Calculations on Sc₆Ru₄CuAu (#139) ([100], [001] shear strain component = +3%) with LDA yield a DOS near E_F (about ±0.4 eV) of 0.511 states/eV per atom.
With HISS, we obtain for Co₇Ni₅ (#25) (+1% uniaxial strain parallel to [001]) a DOS near E_F (about ±0.4 eV) of 0.246 states/eV per atom, a spin polarization near the Fermi level of -12.36 % and a largest local magnetic moment (spin contribution) of 2.316 μ_B.
With WC, we obtain for AgMnSnSe₄ (#74) a DOS near E_F (about ±0.4 eV) of 0.386 states/eV per atom, a spin polarization near the Fermi level of -17.71 % and a largest local magnetic moment (spin contribution) of 2.675 μ_B.
Calculations on Cu4Rh2NiAl7 (C2/m) with SOGGA yield a DOS near E_F (about ±0.4 eV) of 0.272 states/eV per atom.
With PBEsol, we obtain for MoRu5CoAl5 (I-4m2) a DOS near E_F (about ±0.4 eV) of 0.506 states/eV per atom.
Calculations on Zr₄PtIn₂Ga (#123) with PBEsol yield a DOS near E_F (about ±0.4 eV) of 0.702 states/eV per atom and a total energy with respect to the I4/mmm-ordered phase of -22.57 meV/atom.
With r2SCAN, we obtain for Mo₃VTe₈ (#25) a DOS near E_F (about ±0.4 eV) of 0.348 states/eV per atom, a spin polarization near the Fermi level of -11.32 % and a largest local magnetic moment (spin contribution) of 1.255 μ_B.
Calculations on ordered PbGe₀.₂₅Si₁.₇₅ (#156) with r2SCAN (remark: doubtful: the cell's symmetry or starting geometry may have kept it from a lower structure) yield a DOS near E_F (about ±0.4 eV) of 0.394 states/eV per atom.
With PBEsol, we obtain for Ba₄TeSI₂ (#10) a DOS near E_F (about ±0.4 eV) of 0.455 states/eV per atom.
With r2SCAN, we obtain for TaNiGe (#62) a DOS near E_F (about ±0.4 eV) of 0.527 states/eV per atom.
Calculations on TaW₄ZrN₆ (#187) (using the TaW₄MoN₆ cell parameters) with MGGAC yield a DOS near E_F (about ±0.4 eV) of 0.389 states/eV per atom.
With r2SCAN, we obtain for CaLaScCu₆ (#191) (using the CaLaGdCu₆ cell parameters) a DOS near E_F (about ±0.4 eV) of 0.662 states/eV per atom.
With r²SCAN+D3(BJ), we obtain for Ag₂BiF₈ (#12) a DOS near E_F (about ±0.4 eV) of 0.354 states/eV per atom.
With SG4, we obtain for MgScRhPt (#216) a DOS near E_F (about ±0.4 eV) of 0.498 states/eV per atom.
With PBEsol, we obtain for IrCu₁₁ (#189) a DOS near E_F (about ±0.4 eV) of 0.428 states/eV per atom.
Calculations on SnMo₃Se₂Te₆ (#156) with vdW-DF-cx yield a DOS near E_F (about ±0.4 eV) of 0.227 states/eV per atom.